rev-vdW-DF2 gives the band of the Si-Si stretch of SiH2 bonded to Cl and Si (mixed with the motion of the slab's own bonds; one mode per cell) at the reacting site after the step SiH2Cl2(g) → SiH2Cl* + Cl* (at an adatom and the nearest rest atom (bare Si and bare Si)) on clean Si(111)-2×2 with adatoms (1.5 nm² cell) (remark: the product may have lower forms) a harmonic wavenumber of 431 cm-1.

GGA-PBEsol predicts that the band of the O-H stretch of hydrogen-bonded OH bonded to Si (the lower in wavenumber of 2 such; one mode per cell) at the reacting site after the step O-H* + SiH3(NiPr2) → O-SiH3* + HNiPr2 on amorphous SiO2 surface model (OH coverage = 4.1 nm⁻²) (1.5 nm² cell) (remark: such values missed their lab check in r2SCAN+rVV10; one small patch, and a learned potential made the glass; the product may have lower forms) has a harmonic wavenumber of 3147 cm-1.